DFT results

An O atom (bonded to 2 In and 2 Zn; 3.62 Å from the defect) at an O vacancy holding one H (charge +1; as H on metal; the missing O was bonded to 1 Ga and 2 Zn; nearest metals Ga at 1.7 Å, Zn at 1.8 Å, Zn at 2.4 Å, Zn at 3.3 Å and Zn at 3.4 Å) in amorphous InGaZnO4 of low density (5.53 g/cm³) was studied in LAK on r²SCAN geometries (remark: such values missed their lab check; a learned potential made the glass), where its ¹⁷O quadrupolar coupling constant C_Q equals 0.92 MHz.